DFT results

Q: What does PET-MAD-S 1.6 (machine-learned potential) give for TlCuTiN2 (#115)?
A: The heat of formation is -0.41 eV per atom.

Q: What does GGA-PBE give for Ag4InGe (#187)?
A: The heat of formation is 0.08 eV per atom.